Simulation summary

With HSE06 hybrid DFT, we obtain for the (001) surface of V3WCr (space group C2/m) (11.7 Å film) an electron work function of 3.70 eV. Calculations on a (110)-oriented surface of Y2PdGa (space group P4/mmm) (9.9 Å thick) with HSE06 hybrid DFT yield an electron work function of 3.41 eV. Calculations on a (110)-oriented surface of HfTa4Ir5 (space group P4/mmm) (4.1 Å thick) with HSE06 hybrid DFT yield an electron work function of 4.32 eV. With r2SCAN meta-GGA, we obtain for an isolated sheet of NbSn2S6 (space group R-3) (1-layer) (remark: doubtful: the cells may differ in a second way, such as a distortion that only some of them made, so their differences needn't come from the stated change) an electron work function of 6.08 eV.